With DFT-PBEsol, we obtain for Ru substituting for Al at the Σ7 (321)[-111] symmetric tilt grain boundary in CsCl-type NiAl (1.09 solute atoms per nm²) (remark: not checked against measurements) an energy of segregation from the same kind of site in bulk NiAl to the most stable site (negative if bound) of -0.54 eV.